| formula | symmetry | system | theory | remark | result |
|---|---|---|---|---|---|
| Cd2ZnBe2SSe4 | Cm | - | HSEsol | - | calculated VBM–CBM gap 2.43 eV |
| CrRh8 | I4/mmm | - | r2SCAN meta-GGA | - | cell length a 8.021 Å; unit-cell edge length c 3.766 Å; volumetric mass density 12.00 g/cm3; mean nearest-neighbour distance 2.613 Å; minimum nearest-neighbour distance 2.582 Å |
| Zr5Ge3 | P63/mcm | - | HSE06 hybrid DFT | - | near-Fermi-level density of states (DOS, window half-width ≈ 0.4 eV) 0.385 states/eV per atom |
| VNbS5 | P2_1/m | tantalum substitutional on vanadium (Ta_V), 1 in every 4 substituted | rVV10 | doubtful: the cell isn't fully relaxed | energy of substitution -0.62 eV |